Calculated properties

We ran r²SCAN on Au3O6Sc [P-1, #2] and found that its theoretical logarithmic volume derivative of the minimum direct bandgap is -7.62 eV and its bulk modulus of elasticity is 90.8 GPa.
We ran r²SCAN on barium pyroborate (Ba2B2O5) [P-1, #2] and found that its theoretical logarithmic volume derivative of the minimum direct bandgap is -6.39 eV and its bulk modulus of elasticity is 37.5 GPa.
When AuLa3O6 [P2/m, #10] is calculated with r²SCAN, the theoretical logarithmic volume derivative of the minimum direct bandgap is -3.29 eV and the bulk modulus of elasticity is 116 GPa.
We ran r²SCAN+rVV10 on ThRhBi [F-43m] and found that its theoretical logarithmic volume derivative of the minimum direct bandgap is -6.75 eV and its bulk modulus of elasticity is 116 GPa.
When HgNaO4P [Cmcm, #63] is calculated with r²SCAN, the theoretical logarithmic volume derivative of the minimum direct bandgap is -2.32 eV and the bulk modulus of elasticity is 67.1 GPa.
When Bi4La2O9 [C2, #5] is calculated with r²SCAN, the theoretical logarithmic volume derivative of the minimum direct bandgap is 4.49 eV and the bulk modulus of elasticity is 75.5 GPa.
We ran r²SCAN+U on In2O5V [Pna2_1, #33] and found that its theoretical logarithmic volume derivative of the minimum direct bandgap is 0.61 eV, its logarithmic derivative of the magnetic moment with respect to volume is 0.30 and its bulk modulus of elasticity is 182 GPa.
When C7H8MnN4O3 [P-1, #2] is calculated with r²SCAN+rVV10, the theoretical logarithmic volume derivative of the minimum direct bandgap is 2.05 eV, the logarithmic derivative of the magnetic moment with respect to volume is 0.06 and the bulk modulus of elasticity is 26.3 GPa.
We ran r²SCAN on Cu3Er2S5Tl [Cmcm, #63] (remark: 4f levels left out) and found that its theoretical logarithmic volume derivative of the minimum direct bandgap is 1.47 eV and its bulk modulus of elasticity is 65.0 GPa.
We ran r²SCAN+rVV10 on F6Ge2Zn [C2/c, #15] and found that its theoretical logarithmic volume derivative of the minimum direct bandgap is -0.51 eV and its bulk modulus of elasticity is 11.3 GPa.
When C15H13N3 [P-1, #2] is calculated with r²SCAN+rVV10, the theoretical logarithmic volume derivative of the minimum direct bandgap is 0.88 eV and the bulk modulus of elasticity is 9.8 GPa.
We ran r²SCAN on LiYS2 [R-3m] and found that its theoretical logarithmic volume derivative of the minimum direct bandgap is 2.27 eV and its bulk modulus of elasticity is 49.7 GPa.
We ran r²SCAN+rVV10 on BiSe3Y [P2_1/m, #11] and found that its theoretical logarithmic volume derivative of the minimum direct bandgap is -0.52 eV and its bulk modulus of elasticity is 32.6 GPa.
When MoS4Se2W2 [P-6m2, #187] is calculated with r²SCAN+rVV10, the theoretical logarithmic volume derivative of the minimum direct bandgap is -1.49 eV and the bulk modulus of elasticity is 35.9 GPa.
We ran r²SCAN+rVV10 on Ag2AlBiSe4 [Pmn2_1, #31] and found that its theoretical logarithmic volume derivative of the minimum direct bandgap is 3.12 eV and its bulk modulus of elasticity is 33.6 GPa.
We ran r²SCAN+U on CoLa2O5 [P1, #1] and found that its theoretical logarithmic volume derivative of the minimum direct bandgap is 4.05 eV, its logarithmic derivative of the magnetic moment with respect to volume is 0.00 and its bulk modulus of elasticity is 92.3 GPa.
When lead chlorobromide (PbBrCl) [Pnma, #62] is calculated with r²SCAN+rVV10, the theoretical logarithmic volume derivative of the minimum direct bandgap is -0.85 eV and the bulk modulus of elasticity is 35.7 GPa.
We ran r²SCAN+U on CrO(PO4) [P-1] and found that its theoretical logarithmic volume derivative of the minimum direct bandgap is 0.83 eV, its logarithmic derivative of the magnetic moment with respect to volume is 0.08 and its bulk modulus of elasticity is 39.2 GPa.
We ran r²SCAN+rVV10 on hexagonal ZIS [P-3m1, #164] and found that its theoretical logarithmic volume derivative of the minimum direct bandgap is -0.50 eV and its bulk modulus of elasticity is 33.7 GPa.
We ran r²SCAN on Sr2InRuO6 [P21/c] and found that its theoretical logarithmic volume derivative of the minimum direct bandgap is 0.39 eV, its logarithmic derivative of the magnetic moment with respect to volume is 0.10 and its bulk modulus of elasticity is 160 GPa.
When Ba4Mn3TiO12 [R-3m] is calculated with r²SCAN+U, the theoretical logarithmic volume derivative of the minimum direct bandgap is -3.69 eV, the logarithmic derivative of the magnetic moment with respect to volume is 0.42 and the bulk modulus of elasticity is 135 GPa.
When KMnSb [P4/nmm, #129] is calculated with r²SCAN+rVV10, the theoretical logarithmic volume derivative of the minimum direct bandgap is 0.16 eV, the logarithmic derivative of the magnetic moment with respect to volume is 0.16 and the bulk modulus of elasticity is 28.1 GPa.
We ran r²SCAN+rVV10 on AgBiP2S6 [P-1] and found that its theoretical logarithmic volume derivative of the minimum direct bandgap is -0.14 eV and its bulk modulus of elasticity is 25.6 GPa.
We ran r²SCAN+rVV10 on Ba2GeTe2Se2 [P21/m] and found that its theoretical logarithmic volume derivative of the minimum direct bandgap is 1.51 eV and its bulk modulus of elasticity is 29.8 GPa.
When CsGa3 [I-4m2, #119] is calculated with r²SCAN, the theoretical logarithmic volume derivative of the minimum direct bandgap is -2.41 eV and the bulk modulus of elasticity is 35.5 GPa.
When Ba2F10Ni3 [C2/m, #12] is calculated with r²SCAN+U, the theoretical logarithmic volume derivative of the minimum direct bandgap is -0.97 eV, the logarithmic derivative of the magnetic moment with respect to volume is 0.02 and the bulk modulus of elasticity is 79.7 GPa.
When TbBS3 [Pna21] is calculated with r²SCAN (remark: 4f levels left out), the theoretical logarithmic volume derivative of the minimum direct bandgap is 0.48 eV and the bulk modulus of elasticity is 61.1 GPa.
When C13H10ClNO [P-1] is calculated with r²SCAN+rVV10, the theoretical logarithmic volume derivative of the minimum direct bandgap is 1.21 eV and the bulk modulus of elasticity is 12.7 GPa.
When B2HfO6Sr [R-3, #148] is calculated with r²SCAN, the theoretical logarithmic volume derivative of the minimum direct bandgap is -2.05 eV and the bulk modulus of elasticity is 104 GPa.
When Zn4Ta2O9 [P-1] is calculated with r²SCAN, the theoretical logarithmic volume derivative of the minimum direct bandgap is 1.28 eV and the bulk modulus of elasticity is 133 GPa.